DFT results

OH adsorbed on hydroxylated bixbyite Y2O3(111), with 3.1 bridging OH per nm², coverage 0.52 per nm², intact; r2SCAN+rVV10 (remark: the gap nearly closes, so it's sensitive to the cell and method); deformation energy of the surface 1.45 eV; deformation energy of the adsorbate 0.01 eV; interaction energy of the deformed adsorbate and surface -3.31 eV; nonlocal dispersion term of the adsorption energy -0.10 eV; zero-point energy change on adsorption 0.11 eV; highest harmonic wavenumber of the adsorbate 3833 cm-1
(3-aminopropyl)triethoxysilane adsorbed on dried amorphous SiO2, with strained, exposed Si and 1.4 free OH per nm², coverage 0.69 per nm², intact; r2SCAN+rVV10 (remark: one small patch, and a learned potential made the glass; the surface is metastable, as it has a lower form); deformation energy of the surface 1.25 eV; deformation energy of the adsorbate 0.28 eV; interaction energy of the deformed adsorbate and surface -4.18 eV; nonlocal dispersion term of the adsorption energy -0.71 eV
OH adsorbed on amorphous Al2O3 with 7.2 OH per nm², coverage 0.90 per nm², intact; r2SCAN+rVV10 (remark: one small patch, and a learned potential made the glass; the surface is metastable, as it has a lower form; at best metastable, as a reacted form is lower in r2SCAN+rVV10); deformation energy of the surface 0.45 eV; deformation energy of the adsorbate 0.00 eV; interaction energy of the deformed adsorbate and surface -1.55 eV; nonlocal dispersion term of the adsorption energy -0.09 eV; zero-point energy change on adsorption 0.12 eV; highest harmonic wavenumber of the adsorbate 3769 cm-1
ClF3 on an initially clean, non-crystalline InGaZnO4 surface, coverage 0.86 per nm², intact; r2SCAN+rVV10 (remark: partly dissociated, with a bond stretched by over 18%; one small patch, and a learned potential made the glass; at best metastable, as a reacted form is lower in r2SCAN+rVV10); deformation energy of the surface 0.53 eV; deformation energy of the adsorbate 0.75 eV; interaction energy of the deformed adsorbate and surface -2.58 eV; nonlocal dispersion term of the adsorption energy -0.25 eV; zero-point energy change on adsorption 0.02 eV; highest harmonic wavenumber of the adsorbate 640 cm-1
HCl adsorption on fluorinated bixbyite In2O3(111), bridging F coverage 3.4 nm⁻², coverage 0.56 per nm², intact; r2SCAN+rVV10 (remark: at best metastable, as a reacted form is lower in r2SCAN+rVV10); deformation energy of the surface 0.05 eV; deformation energy of the adsorbate 0.00 eV; interaction energy of the deformed adsorbate and surface -0.30 eV; nonlocal dispersion term of the adsorption energy -0.12 eV; zero-point energy change on adsorption 0.04 eV; highest harmonic wavenumber of the adsorbate 2931 cm-1
SiMe3(NMe2) adsorbed on bare NiSi(010), in the setting Pnma, whose b is the shortest axis, coverage 0.89 per nm², intact; r2SCAN+rVV10 (remark: the thin slab distorts; the surface is metastable, as it has a lower form); deformation energy of the surface 0.08 eV; deformation energy of the adsorbate 0.39 eV; interaction energy of the deformed adsorbate and surface -2.01 eV; nonlocal dispersion term of the adsorption energy -0.65 eV
NH2 on the clean Ta-terminated (0001) surface of θ-TaN, coverage 1.12 per nm², intact; r2SCAN+rVV10 (remark: the program warned about an electronic state; the surface is metastable, as it has a lower form; at best metastable, as a reacted form is lower in r2SCAN+rVV10); deformation energy of the surface 0.07 eV; deformation energy of the adsorbate 0.01 eV; interaction energy of the deformed adsorbate and surface -4.67 eV; nonlocal dispersion term of the adsorption energy -0.19 eV; zero-point energy change on adsorption 0.13 eV; highest harmonic wavenumber of the adsorbate 3237 cm-1
AlMe2Cl adsorbed on hydroxylated rutile SnO2(110), with 4.7 terminal OH and 4.7 bridging OH per nm², coverage 0.78 per nm², intact; r2SCAN+rVV10 (remark: at best metastable, as a reacted form is lower in r2SCAN+rVV10; a bond of the surface opens); deformation energy of the surface 0.93 eV; deformation energy of the adsorbate 0.78 eV; interaction energy of the deformed adsorbate and surface -3.58 eV; nonlocal dispersion term of the adsorption energy -0.40 eV
trimethylgallium molecule adsorbed on the bare (110) surface of GaAs, coverage 0.74 per nm², intact; r2SCAN+rVV10 (remark: at best metastable, as a reacted form is lower in r2SCAN+rVV10); deformation energy of the surface 0.13 eV; deformation energy of the adsorbate 0.33 eV; interaction energy of the deformed adsorbate and surface -1.44 eV; nonlocal dispersion term of the adsorption energy -0.37 eV
trimethylaluminum (TMA) adsorbed on clean Cu(111), coverage 1.14 per nm², intact; r2SCAN+rVV10; deformation energy of the surface 0.13 eV; deformation energy of the adsorbate 1.05 eV; interaction energy of the deformed adsorbate and surface -2.27 eV; nonlocal dispersion term of the adsorption energy -0.48 eV
CO/monoclinic HfO2(-111) adsorption system, bare surface, coverage 0.76 per nm², intact; r2SCAN+rVV10; deformation energy of the surface 0.05 eV; deformation energy of the adsorbate 0.00 eV; interaction energy of the deformed adsorbate and surface -0.67 eV; nonlocal dispersion term of the adsorption energy -0.13 eV; zero-point energy change on adsorption 0.05 eV; highest harmonic wavenumber of the adsorbate 2228 cm-1
AlMe2(OiPr) adsorbed on AlN(0001), with NH2 on three in four of the top Al atoms and NH3 on the rest, coverage 1.00 per nm², intact; r2SCAN+rVV10 (remark: the slab has an unscreened polarization field); deformation energy of the surface 0.78 eV; deformation energy of the adsorbate 0.89 eV; interaction energy of the deformed adsorbate and surface -3.20 eV; nonlocal dispersion term of the adsorption energy -0.51 eV
CHF3 adsorbed on silicon (100)-(2×1) terminated with one F per dimer atom, coverage 0.85 per nm², intact; r2SCAN+rVV10; deformation energy of the surface 0.01 eV; deformation energy of the adsorbate 0.01 eV; interaction energy of the deformed adsorbate and surface -0.37 eV; nonlocal dispersion term of the adsorption energy -0.18 eV; zero-point energy change on adsorption 0.02 eV; highest harmonic wavenumber of the adsorbate 3142 cm-1
HfI4 adsorbed on amorphous Si3N4 with 4.3 NH2 and 4.3 NH per nm², coverage 0.86 per nm², intact; r2SCAN+rVV10 (remark: one small patch, and a learned potential made the glass; the surface is metastable, as it has a lower form; at best metastable, as a reacted form is lower in r2SCAN+rVV10); deformation energy of the surface 0.91 eV; deformation energy of the adsorbate 2.69 eV; interaction energy of the deformed adsorbate and surface -5.54 eV; nonlocal dispersion term of the adsorption energy -0.75 eV; zero-point energy change on adsorption 0.02 eV; highest harmonic wavenumber of the adsorbate 185 cm-1
ZnEt2 adsorbed on Ru(0001), with a quarter layer of O in hcp hollows (2×2), coverage 0.57 per nm², intact; r2SCAN+rVV10 (remark: at best metastable, as a reacted form is lower in r2SCAN+rVV10); deformation energy of the surface 0.05 eV; deformation energy of the adsorbate 0.26 eV; interaction energy of the deformed adsorbate and surface -1.83 eV; nonlocal dispersion term of the adsorption energy -0.65 eV
H2S on the hydroxylated (-111) facet of monoclinic-phase ZrO2 bearing 4.5 bridging OH nm⁻², coverage 0.75 per nm², intact; r2SCAN+rVV10 (remark: at best metastable, as a reacted form is lower in r2SCAN+rVV10); deformation energy of the surface 0.09 eV; deformation energy of the adsorbate 0.01 eV; interaction energy of the deformed adsorbate and surface -0.82 eV; nonlocal dispersion term of the adsorption energy -0.19 eV; zero-point energy change on adsorption 0.08 eV; highest harmonic wavenumber of the adsorbate 2672 cm-1
acetylacetone (enol) adsorbed on Si0.5Ge0.5(100), with OH on each dimer's Si and H on its Ge, on alternate sides of the row, coverage 0.82 per nm², intact; r2SCAN+rVV10 (remark: one random arrangement of the alloy; at best metastable, as a reacted form is lower in r2SCAN+rVV10); deformation energy of the surface 0.09 eV; deformation energy of the adsorbate 0.03 eV; interaction energy of the deformed adsorbate and surface -0.99 eV; nonlocal dispersion term of the adsorption energy -0.30 eV
CF3 on clean RuAl(110), coverage 1.00 per nm², intact; r2SCAN+rVV10 (remark: at best metastable, as a reacted form is lower in r2SCAN+rVV10); deformation energy of the surface 0.10 eV; deformation energy of the adsorbate 0.65 eV; interaction energy of the deformed adsorbate and surface -3.08 eV; nonlocal dispersion term of the adsorption energy -0.23 eV; zero-point energy change on adsorption 0.00 eV; highest harmonic wavenumber of the adsorbate 1052 cm-1
SiHCl3(ads) on freestanding ML-MoS2, coverage 0.72 per nm², intact; r2SCAN+rVV10; deformation energy of the surface 0.00 eV; deformation energy of the adsorbate 0.00 eV; interaction energy of the deformed adsorbate and surface -0.36 eV; nonlocal dispersion term of the adsorption energy -0.29 eV; zero-point energy change on adsorption 0.01 eV; highest harmonic wavenumber of the adsorbate 2299 cm-1
F(ads) on bare GaN(10-10), atomic adsorption, coverage 1.01 per nm²; r2SCAN+rVV10; deformation energy of the surface 0.76 eV; interaction energy of the deformed adsorbate and surface -4.72 eV; nonlocal dispersion term of the adsorption energy -0.05 eV; zero-point energy change on adsorption 0.05 eV; highest harmonic wavenumber of the adsorbate 656 cm-1
H2S adsorbed on a-Si2N2O (1.7 NH2 nm⁻², 3.4 OH nm⁻², 3.4 NH nm⁻²), coverage 0.85 per nm², intact; r2SCAN+rVV10 (remark: one small patch, and a learned potential made the glass; the surface is metastable, as it has a lower form); deformation energy of the surface 0.04 eV; deformation energy of the adsorbate 0.01 eV; interaction energy of the deformed adsorbate and surface -0.46 eV; nonlocal dispersion term of the adsorption energy -0.14 eV; zero-point energy change on adsorption 0.07 eV; highest harmonic wavenumber of the adsorbate 2628 cm-1
Si2H6 adsorbed on bare Mo(110), coverage 0.89 per nm², intact; r2SCAN+rVV10 (remark: partly dissociated, with a bond stretched by over 18%; at best metastable, as a reacted form is lower in r2SCAN+rVV10); deformation energy of the surface 0.29 eV; deformation energy of the adsorbate 3.87 eV; interaction energy of the deformed adsorbate and surface -8.99 eV; nonlocal dispersion term of the adsorption energy -0.49 eV
atomic H adsorbed on 4H-SiC(0001), with one H on each top Si atom, coverage 1.02 per nm²; r2SCAN+rVV10 (remark: at best metastable, as a reacted form is lower in r2SCAN+rVV10; a bond of the surface opens); deformation energy of the surface 3.02 eV; interaction energy of the deformed adsorbate and surface -3.15 eV; nonlocal dispersion term of the adsorption energy -0.01 eV; zero-point energy change on adsorption 0.30 eV; highest harmonic wavenumber of the adsorbate 2827 cm-1
BCl3 adsorption complex on clean W(110), coverage 0.88 per nm², intact; r2SCAN+rVV10 (remark: at best metastable, as a reacted form is lower in r2SCAN+rVV10); deformation energy of the surface 0.19 eV; deformation energy of the adsorbate 1.97 eV; interaction energy of the deformed adsorbate and surface -4.51 eV; nonlocal dispersion term of the adsorption energy -0.54 eV; zero-point energy change on adsorption -0.01 eV; highest harmonic wavenumber of the adsorbate 595 cm-1